{"formula": "KLaSn2O6", "sg": "P4/mmm", "case": "+2% uniaxial strain along [001]", "xc": "LAK", "calculated VBM–CBM gap [eV]": 2.51}
{"formula": "ordered Sn0.5Ge0.25Si0.25O2", "sg": "P2/m", "case": "-3% biaxial strain in the (001) plane", "xc": "GW (G₀W₀@PBE)", "calculated VBM–CBM gap [eV]": 3.88}
{"formula": "ZnCl2", "sg": "R-3m", "case": "at 0.5 GPa", "xc": "r²SCAN+D3(BJ)", "calculated VBM–CBM gap [eV]": 4.90}
{"formula": "TiSi4C5", "sg": "R3m", "xc": "r²SCANh", "calculated VBM–CBM gap [eV]": 1.85}
{"formula": "ordered Ge0.5Si0.5O2", "sg": "P21/c", "case": "+0.5% uniaxial strain along [100]", "xc": "HSE06@PBE", "calculated VBM–CBM gap [eV]": 4.69}
{"formula": "B2NP", "sg": "R3m", "xc": "DFT-r2SCAN", "calculated VBM–CBM gap [eV]": 0.51}
{"formula": "antifluorite Li2Te", "xc": "GW (G₀W₀@PBE)", "calculated VBM–CBM gap [eV]": 3.78}
{"formula": "ZrO2", "sg": "P42/nmc", "case": "+3% uniaxial strain along [001], other dimensions held", "xc": "GW (G₀W₀@PBE)", "calculated VBM–CBM gap [eV]": 5.65, "experiment": "unstrained ZrO2 (tetragonal, P42/nmc): band gap = 5.8 eV"}
{"formula": "WSnS4", "sg": "P-6m2", "xc": "PBE+D3(BJ)", "calculated VBM–CBM gap [eV]": 0.00}
{"formula": "WMo2S6", "sg": "Cm", "case": "+1.5% uniaxial strain along [010], other dimensions held", "xc": "HSE06@PBE", "calculated VBM–CBM gap [eV]": 1.30}
{"formula": "TlGaTe2", "case": "free-standing 2D crystal, +0.75% uniaxial strain in its plane, at right angles to a shortest lattice vector", "xc": "HSE06@PBE", "calculated VBM–CBM gap [eV]": 1.25}
{"formula": "ordered Cd0.2Hg0.2Zn0.6Te", "sg": "Cm", "case": "+3% uniaxial strain along [001]", "xc": "GLLB-SC", "calculated VBM–CBM gap [eV]": 1.09}
{"formula": "PdTeSe", "sg": "P3m1", "case": "-2% biaxial strain in the (11-20) plane", "xc": "rev-vdW-DF2", "calculated VBM–CBM gap [eV]": 0.00}
{"formula": "ordered SnS1.25Se0.75", "case": "free-standing 2D crystal, +1% uniaxial strain in its plane, at right angles to a shortest lattice vector, other dimensions held", "xc": "HSEsol", "calculated VBM–CBM gap [eV]": 1.74}
{"formula": "AuAg2PdIn", "sg": "R3m", "case": "-1.2% biaxial strain in the (0001) plane", "xc": "DFT-r2SCAN", "calculated VBM–CBM gap [eV]": 0.00}
{"formula": "AlBP2", "sg": "P-3m1", "xc": "DFT-HSE06", "calculated VBM–CBM gap [eV]": 0.00}
{"formula": "As2SeTe2", "case": "free-standing 2D crystal", "xc": "HSEsol", "calculated VBM–CBM gap [eV]": 1.18}
{"formula": "BiSb3Se3Te3", "sg": "R3m", "case": "-1.5% biaxial strain in the (001) plane", "xc": "HSEsol", "calculated VBM–CBM gap [eV]": 0.27}
{"formula": "ordered Ti0.5Zr0.5C", "sg": "P4/mmm", "case": "on the lattice of TiTaC2", "xc": "DFT-r2SCAN", "calculated VBM–CBM gap [eV]": 0.00}
{"formula": "ordered SnS0.5Se0.5", "sg": "Pmn21", "case": "at 2 GPa", "xc": "GW (G₀W₀@PBE)", "calculated VBM–CBM gap [eV]": 0.82}
{"formula": "GeSnO4", "sg": "P-4m2", "xc": "DFT-PBE", "calculated VBM–CBM gap [eV]": 0.60}
{"formula": "Cs3CuF5", "sg": "P4/mbm", "xc": "DFT-PBE", "calculated VBM–CBM gap [eV]": 1.21}
{"formula": "ordered RbBr0.5Cl0.5", "sg": "P4/mmm", "case": "on the lattice of Cs2BrCl", "xc": "PBE0@PBE", "calculated VBM–CBM gap [eV]": 5.99}
{"formula": "Ga2Al4AsPSb4", "sg": "P3m1", "case": "-2.4% biaxial strain in the (0001) plane, other dimensions held", "xc": "PBE0@PBE", "calculated VBM–CBM gap [eV]": 1.49}
{"formula": "Mg6CuSb", "sg": "Amm2", "xc": "DFT-PBEsol", "calculated VBM–CBM gap [eV]": 0.00}
{"formula": "Ba2InPO6", "sg": "P4/mmm", "xc": "DFT-PBEsol", "calculated VBM–CBM gap [eV]": 0.18}
{"formula": "YAgTi2O6", "sg": "I-42m", "case": "on the lattice of ScAgTi2O6", "xc": "MS2", "calculated VBM–CBM gap [eV]": 1.69}
{"formula": "HfGe2SiO8", "sg": "Pmmm", "case": "at 7.5 GPa", "xc": "DFT-r2SCAN", "calculated VBM–CBM gap [eV]": 2.38}
{"formula": "RbNbO3", "sg": "P4mm", "xc": "DFT-HSE06", "calculated VBM–CBM gap [eV]": 2.91}
{"formula": "Ba2SnTiO6", "sg": "P4mm", "case": "started as P4mm", "xc": "DFT-HSE06", "calculated VBM–CBM gap [eV]": 4.06}
{"formula": "GaAlS3", "sg": "Cm", "xc": "HSE06@PBE", "calculated VBM–CBM gap [eV]": 2.22}
{"formula": "TiSn3O6", "sg": "P4/mmm", "xc": "RPBE", "calculated VBM–CBM gap [eV]": 1.32}